Calculated properties

* CeAgAl3 (I4mm): r²SCAN states at the Fermi level 0.29 per eV per atom
* Nb2Ga5 (P4/mbm): r²SCAN permittivity at 633 nm (ε1) 2.1, permittivity at 633 nm (ε2) 25
* Ti8CoCu3 (P4/mmm): r²SCAN largest spin moment within a sphere 1.18 μB
* Na6PtAs2 (R-3m): r²SCAN electron density of states mass 1.6 m_e, effective density of conduction states at 300 K 5.3e+19 per cm³, distance to the next conduction band 1.57 eV, hole mass 1.3 m_e, hole density of states mass 2.9 m_e, effective density of valence states at 300 K 1.3e+20 per cm³
* C18H24K2O8S2 (P-1): r2SCAN+rVV10 elastic constant (C44) 17.0 GPa, elastic constant (C55) 6.0 GPa, elastic constant (C66) 5.2 GPa, elastic constant (C14) 0.4 GPa, elastic constant (C15) -0.7 GPa, elastic constant (C16) 2.6 GPa
* CoNi2CuN (P4/mmm): r²SCAN plasma frequency 3.18 eV, rms Fermi velocity 2.69 ×10⁵ m/s, resistivity times mean free path 14.9 ×10⁻¹⁶ Ω m², lowest plasma frequency 2.98 eV, highest plasma frequency 3.28 eV, resistivity times mean free path along best axis 14.0 ×10⁻¹⁶ Ω m²
* BaGeV2O8 (P-3): r2SCAN shifted to the HSE06 gap refractive index at 589 nm (across c) 2.00, refractive index at 589 nm (along c) 2.04
* MnFeSb (F-43m): r²SCAN absorption of a small sphere in water (400 to 700 nm) 15 μm²/μm³, absorption of a small sphere in water (700 to 1350 nm) 7.3 μm²/μm³